Computed values

crystal, symmetry, case, theory, result
Cl6 Cr1 Na3, "P-31c, No. 163", -, HISS, computed maximum gap around the Fermi energy 5.072 eV; computed E_LUMO − E_HOMO 5.072 eV; maximum site-projected spin moment 2.908 μ_B
Al2 As7 Ga2 In3, "P1, No. 1", "neutral In-on-Ga antisite (site 2 of 2), 28-atom simulation cell, with respect to the elemental phases", r2SCAN+rVV10, formation energy 0.17 eV